According to r2SCAN, trigonal SiGe4C [No. 156] (uniaxial strain ε = +1.5% along [1-100]) has a lowest optical phonon at the zone centre (negative if imaginary) of 69.83 cm⁻¹.

At the HISS level, NbVW [P-3m1] (+1.8% shear strain between [0001] and [1-100]) (remark: doubtful: it relaxed to a cell whose proportions differ from the given one's by over 8%) shows a lowest optical phonon at the zone centre (negative if imaginary) of 126.3 cm⁻¹.

According to r2SCAN, tetragonal cobalt(II) oxide (CoO) [No. 131] (fixed CrO cell) (remark: doubtful: the cells may be in different spin or electronic states, so their differences needn't come from the stated change) has a lowest optical phonon at the zone centre (negative if imaginary) of 160.4 cm⁻¹.

At the LDA level, rhombohedral tantalum disulfide (TaS2) [No. 166] shows a lowest optical phonon at the zone centre (negative if imaginary) of 225.9 cm⁻¹.